Calculated properties

According to DFT-PBEsol, a (010)-oriented surface of ordered In0.5Ga1.5NSb (Cm) (3.8-Å-thick slab) has a surface energy σ of 0.26 J m⁻².
According to r2SCAN+D3(BJ), a (11-20)-oriented surface of SnLiRbCl6 (P312) (6.5-Å-thick slab) has a surface energy σ of 0.15 J m⁻².
At the HISS level, a (111)-oriented surface of K2PtCl6-type TiK2Cl6 (11.2-Å-thick slab) (remark: doubtful: it includes the strain energy of another functional's geometry) shows a surface energy σ of 0.05 J m⁻².
At the r2SCAN+SOC level, a (11-20)-oriented surface of Ti2NbSiC4 (P3m1) (6.5-Å-thick slab) (remark: doubtful: it includes the strain energy of another functional's geometry) shows a surface energy σ of 1.99 J m⁻².